Calculated properties

We ran mBEEF on AlTaSi in P3112, #151 and found that its N(E) within ~0.2 eV of E_F is 0.416 states/eV per atom. When PtCu2 in C2/m (at 16 GPa) is calculated with r2SCAN, the N(E) within ~0.2 eV of E_F is 0.377 states/eV per atom. When CuSrSe2 in Cmcm, #63 (+2.4% (001) biaxial strain) is calculated with MVS, the N(E) within ~0.2 eV of E_F is 0.142 states/eV per atom. We ran TPSS on Zn3Rh2MgSi2 in P3m1, #156 and found that its N(E) within ~0.2 eV of E_F is 0.186 states/eV per atom. When Ga3Co2Zr3 in P-62m, #189 is calculated with vdW-DF-C09, the N(E) within ~0.2 eV of E_F is 0.574 states/eV per atom. When PtBaGe2 in R-3m, #166 is calculated with HSEsol, the N(E) within ~0.2 eV of E_F is 0.282 states/eV per atom and the mean Fermi speed is 7.926 10⁵ m/s. When AgCrTi2 in P4/mmm, #123 (using the Zr2CrAg cell parameters) is calculated with r2SCAN, the N(E) within ~0.2 eV of E_F is 0.974 states/eV per atom, the c11 is 119.1 GPa, the c12 is 24.32 GPa, the c13 is 22.77 GPa, the c33 is 31.88 GPa and the c44 is -3.27 GPa. When Ge3Sn4 in P-3m1 is calculated with BEEF-vdW, the N(E) within ~0.2 eV of E_F is 0.509 states/eV per atom. We ran TM on VCr5Sn2 in P-4m2 (on the lattice of VMo5Sn2) (remark: doubtful) and found that its N(E) within ~0.2 eV of E_F is 0.967 states/eV per atom, its spin polarisation of the electronic states near the Fermi level is 23.45 % and its maximum local spin moment is 2.633 μB. When AlBaBr6 in Fm-3m, #225 (using the CaAlBr6 cell parameters) is calculated with LDA, the N(E) within ~0.2 eV of E_F is 0.866 states/eV per atom. When Zn3Pd2 in P-3m1, #164 (+2% (0001) biaxial strain) is calculated with PBEsol, the N(E) within ~0.2 eV of E_F is 0.369 states/eV per atom, the strain energy is 6.917 meV/atom and the average in-plane normal stress (+ tensile, − compressive) is 3.969 GPa. We ran r2SCAN on Pd6BiAs in R-3m (+1.5% uniaxial strain along [0001]) and found that its N(E) within ~0.2 eV of E_F is 0.611 states/eV per atom, its strain energy is 1.730 meV/atom and its axial stress under uniaxial loading (tensile positive) is 2.181 GPa.